First-principles data

tetragonal Nb9O25P (I-4), Mo at the Nb position, at (x, y, z) = (0.11, 0.22, -0.01), Wyckoff 8g
functional: r2SCAN with HSE06 band edges
remark: further charges may be stable; By its imaginary polar vibration the perfect crystal would distort at 0 K, and these numbers are for the undistorted form
transition level below conduction band (+1/0): 0.87 eV

Ba2VN3 (Cmce), Ni on V's site
functional: r2SCAN with HSE06 band edges
transition level below conduction band (-2/-3): 0.19 eV